Calculated properties

At the DFT-r2SCAN level, SnTaBa2O6 (space group P4/mmm, No. 123) shows an electronic DOS in a window of about ±0.4 eV centered on the Fermi energy of 0.152 states/eV per atom. According to DFT (LDA), the (110) surface of zinc-blende SiGe (space group F-43m) (15.9 Å film, hydrogen-capped) (remark: doubtful: it includes the strain energy of another functional's geometry) has an excess energy per unit surface area vs. the bulk and free H2 molecules of 0.078 J/m^2.